At the B3LYP-D4/C-PCM with 12 explicit outer waters level, the [Co(C2H4O7P2)(H2O)3]⁻ anion in water (octahedral, quintet, ligand bound by 1 alcohol O and 2 phosphoryl O, protonated at phosphoryl O; ligand, in any protonation state: 1-hydroxyethane-1,1-diphosphonate) (remark: a ligand is largely a radical, so the oxidation state is only formal) shows a mean bond length from Co to the ligand's alcohol O of 2.081 Å, an average distance from cobalt to the bound phosphoryl oxygen of 2.122 Å, an average Co–OH₂ bond length of 2.131 Å, a number of hydrogen bonds donated to outer-sphere water molecules of 6 and a number of hydrogen bonds accepted from outer-sphere water molecules of 11.